Simulation summary

Formula & System & Functional & Remark & Result \\
\hline
methylated amorphous SiO2 (a model of SiOCH), with 2.8 Si-CH3 and 1.4 OH per nm², carrying the product of O-H* + Ru(EtCp)(dmpd) → O-Ru(EtCp)* + Hdmpd & reaction Ru(EtCp)* + H2 → RuH* + EtCpH, 1.45 nm² cell & optB88-vdW//r2SCAN+rVV10 & not checked against measurements; a structure isn't fully relaxed; one patch of a glass that a learned potential made; the precursor's own reaction is doubtful; the slab may have a lower form & reaction energy (from the separated reactants to the separated products) 3.94 eV \\
the reaction Al(C2H5)* + H* → Al* + C2H6* on Al/Ni-terminated NiAl(110) & - & RPBE//rev-vdW-DF2 & this method puts whole depositions too far uphill & reaction energy (each species adsorbed separately) 0.54 eV \\
Mo(CO)2(NO)* fragmentation step giving Mo(CO)(NO)* + CO* on an Mo(111) slab & - & optB88-vdW//rev-vdW-DF2 & this method puts whole depositions too far uphill & reaction energy (each species adsorbed separately) -0.11 eV \\
H-transfer step from adsorbed CH3CHCH to the Ru(0001) surface, CH3CHCH* → CH3CCH* + H* & - & optB88-vdW//rev-vdW-DF2 & not checked against measurements & reaction energy (each species adsorbed separately) -0.43 eV \\
elementary step SiClOC(CH3)(CHC(CH3)(O))* → acac* + SiCl* over the Co/Si-terminated CoSi2(110) slab & acac: acetylacetonate & rev-vdW-DF2 & not checked against measurements & reaction energy (each species adsorbed separately) -0.19 eV \\
pristine TiN(100) & reaction EtOH → C2H5O* + H* (by C-H scission, on the surface's metal atoms; EtOH = ethanol), simulation cell cross-section 1.16 nm² & RPBE//r2SCAN+rVV10 & not checked against measurements & reaction energy (from the separated reactants to the adsorbed products) 0.90 eV \\
hydroxylated monoclinic HfO2(-111), with 2.3 terminal OH and 2.3 bridging OH per nm² & reaction O-Hf(NEtMe)3* + O → O-Hf(NEtMe)2(NMeCHMe)* + OH (hydrogen abstraction by a radical; following O-H* + Hf(NEtMe)4 → O-Hf(NEtMe)3* + HNEtMe; the grafted Hf is bonded to two O of the surface), 1.31 nm² cell & ωB97M-V//r2SCAN+rVV10 & not checked against measurements & reaction energy (from the separated reactants to the separated products) -0.47 eV; reaction energy (from the separated reactants to the separated products, at the best site found) -0.52 eV \\
Si(100)-(2×1) surface with every surface dimer terminated by one H per atom & etch step (*Si)2(*SiH)GeH + HCl(g) → (*Si)(*SiH)GeHCl + *SiH (HCl breaking the Ge-Si back bond; Ge in place of the reacting Si atom), 1.18 nm^2 surface supercell & RPBE//r2SCAN+rVV10 & not checked against measurements & reaction energy (from the separated reactants to the product) 0.51 eV \\
dissociation of adsorbed CH3NCH into adsorbed CH3NC and adsorbed H on the Si-terminated (021) surface of C49-TiSi2 (indexed with a < c < b) & - & RPBE//rev-vdW-DF2 & not checked against measurements & reaction energy (each species adsorbed separately) 0.53 eV \\
reaction TiCpCl3* + H* → TiCl3* + CpH* on Al-terminated γ-TiAl(110) & - & r2SCAN+rVV10//rev-vdW-DF2 & this method puts whole depositions too far uphill; the energy of spin polarization is rev-vdW-DF2's; the slab's lower magnetic state isn't used & reaction energy (each species adsorbed separately) 0.30 eV \\
AlH(CH3)2(ads) → AlH(CH3)(ads) + CH3(ads) on Al3Ta(110) with Al termination & - & optB88-vdW//rev-vdW-DF2 & this method puts whole depositions too far uphill & reaction energy (each species adsorbed separately) 0.27 eV \\
amorphous TiO2 surface bearing 4.1 OH groups per nm² & reaction O-H* + MoO2(acac)2 → O-MoO2(acac)* + Hacac (MoO2(acac)2 = bis(acetylacetonato)dioxomolybdenum), simulation cell cross-section 1.46 nm² & HSE06-D3(BJ)//r2SCAN+rVV10 & not checked against measurements; one patch of a glass that a learned potential made & reaction energy (from the separated reactants to the adsorbed products) -1.78 eV; reaction energy (from the separated reactants to the separated products) -1.02 eV; reaction energy (from the separated reactants to the separated products, with the surface annealed) -1.48 eV; desorption energy of the gaseous product 0.77 eV \\
reaction H2* + F* → HF* + H* on Ir(111) & - & optB88-vdW//rev-vdW-DF2 & not checked against measurements & reaction energy (each species adsorbed separately) -0.78 eV \\
otherwise clean Si0.5Ge0.5(001)-(2×1) coherently strained to Si (−2.0% strain) & reaction GeH2* → GeH* + H* (decomposition of an adsorbed fragment; the group's H moves to a surface Si atom that is two bonds from its site) bridging the two atoms of one dimer (Si and Si), periodic surface cell, 2.36 nm² & RPBE//r2SCAN+rVV10 & not checked against measurements; one random arrangement of the alloy & reaction energy -0.14 eV; reaction energy (to the product, at the best site found) -0.25 eV \\
*CH2CHCHCO + *O → *CHCHCHCO + *OH on Rh(111) & - & rev-vdW-DF2 & not checked against measurements & reaction energy (each species adsorbed separately) 0.31 eV \\
clean (111) surface of copper & reaction [CH2O3S]H* + RuO4 → [CH2O3S]ORuO2(OH)* at a full inhibitor layer of methanesulfonic acid (bound by MeSO3H → CH3SO3* + ½ H2; 5.4 per nm²), simulation cell cross-section 1.48 nm² & optB88-vdW//r2SCAN+rVV10 & not checked against measurements; the reference layer relaxed to a lower form & reaction energy (from the separated reactants to the adsorbed products) -0.98 eV \\
a-Si2N2O (1.7 NH2 nm⁻², 3.4 OH nm⁻², 3.4 NH nm⁻²) & etch step (*N)(*O)2Si(NH2) + HF(g) + H2O(g) → (*N)(*O)2SiF + H2O(g) + NH3(g) (HF replacing NH2, with H2O as the proton's relay), Si site with initial bond lengths Si-O 1.63, 1.64 Å and Si-N 1.71, 1.72 Å, breaking the 1.71 Å bond, 1.18 nm² cell & rev-vdW-DF2//r2SCAN+rVV10 & not checked against measurements; its edge-sharing tetrahedra may be unusually reactive; one patch of a glass that a learned potential made; one site of one small amorphous model; the surface is metastable, as it has a lower form & reaction energy (from the separated reactants to the separated products) -0.83 eV; reaction energy (from the separated reactants to the adsorbed products, before desorption) -2.02 eV; desorption energy of both gaseous products 1.19 eV \\
hydroxylated alpha-Al2O3 (0001) surface with 15.3 bridging OH groups per square nanometre & reaction O-H* + Al(OiPr)3 → O-Al(OiPr)2* + iPrOH (first ligand exchange), periodic surface cell, 1.37 nm² & ωB97M-V//r2SCAN+rVV10 & not checked against measurements; other bonds change too & reaction energy (from the separated reactants to the separated products) -1.63 eV \\
the reaction WCl5* + BH2* → WCl4* + BH2Cl* on W(110) & - & rev-vdW-DF2 & this method puts whole depositions too far uphill & reaction energy (each species adsorbed separately) -0.05 eV \\
*CoCl2 + *Al → *AlCl + *CoCl on Co(0001) & - & optB88-vdW//rev-vdW-DF2 & this method puts whole depositions too far uphill & reaction energy (each species adsorbed separately) -0.44 eV \\
a-Si3N4 surface model with 4.3 NH2 sites and 4.3 NH sites per nm² & etch step (*N)2SiF2 + H2O(g) → (*N)SiF2(OH) + *NH (H2O breaking the Si-N back bond; once the site has reacted with 1 HF), Si site with initial bond lengths Si-F 1.59, 1.60 Å and Si-N 1.72, 1.73 Å, breaking the 1.72 Å bond, 1.16 nm² cell & rev-vdW-DF2//r2SCAN+rVV10 & not checked against measurements; its edge-sharing tetrahedra may be unusually reactive; one patch of a glass that a learned potential made; one site of one small amorphous model; the surface is metastable, as it has a lower form & reaction energy (from the separated reactants to the product) -0.32 eV \\
the reaction SiI3OH* → SiI2OH* + I* on Si-terminated tetragonal MoSi2(112) & - & r2SCAN+rVV10//rev-vdW-DF2 & not checked against measurements & reaction energy (each species adsorbed separately) -1.64 eV \\
amorphous Ta2O5 surface bearing 4.7 OH groups per nm² & reaction O-H* + Ru(EtCp)(dmpd) → O-Ru(dmpd)* + EtCpH (Ru(EtCp)(dmpd) = (2,4-dimethylpentadienyl)(ethylcyclopentadienyl)ruthenium), simulation cell cross-section 1.27 nm² & ωB97M-V//r2SCAN+rVV10 & not checked against measurements; one patch of a glass that a learned potential made; the slab has a lower form & reaction energy (from the separated reactants to the adsorbed products) -0.56 eV; reaction energy (from the separated reactants to the separated products) 1.40 eV; desorption energy of the gaseous product 1.96 eV \\